{"formula": "Ge2SnTe4(110) surface", "sg": "C2/m, No. 12", "case": "film thickness 15.5 Å", "xc": "DFT (PBEsol)", "work function [eV]": 4.75}
{"formula": "TiAu4", "sg": "C2/m", "case": "Li substituting for Au, 1 in 24", "xc": "r2SCAN meta-GGA", "lattice constant a [Å]": 9.223, "lattice constant b [Å]": 3.981, "lattice constant c [Å]": 6.516, "mean distance from the doped site to its 12 nearest neighbours [Å]": 2.848, "change in volume per atom [%]": -0.673}
{"formula": "Mg2CdZnSe4(010) surface", "sg": "Cm, No. 8", "case": "film thickness 8.3 Å", "xc": "r2SCAN meta-GGA", "electron affinity [eV]": 3.57}
{"formula": "UCuGa", "sg": "P63/mmc", "case": "(11-20) surface, 9.1 Å film", "xc": "DFT-LDA", "density of states within about 0.2 eV of the Fermi level [states/eV per atom]": 1.685, "spin polarisation near the Fermi level [%]": 47.31, "largest spin moment on one atom [μB]": 2.112}
{"formula": "Zr3FeAl3Si2(10-10) surface", "sg": "P-62m, No. 189", "case": "film thickness 17.1 Å", "xc": "DFT (PBEsol)", "work function [eV]": 3.65}
{"formula": "Ta5Mo2", "sg": "I4/mmm", "case": "(001) surface, 11.4 Å film", "xc": "PBEsol+DMFT", "largest lasting moment of a d shell in the paramagnet [μB]": 0.023, "largest instantaneous moment of a d shell [μB]": 1.722, "mass enhancement of the quasiparticles": 1.021}
{"formula": "wurtzite-derived zinc titanium nitride", "case": "Ti-site vanadium, 1 in every 8 substituted", "xc": "DD-PBE0", "computed widest gap near the Fermi level [eV]": 1.621, "computed gap between filled and empty levels [eV]": 1.453, "net spin moment of the cell [μB]": 1, "largest spin moment on one atom [μB]": 0.887}
{"formula": "KBaHgSb", "sg": "F-43m, No. 216", "xc": "HSE06 hybrid DFT", "volume [Å³/atom]": 36.3}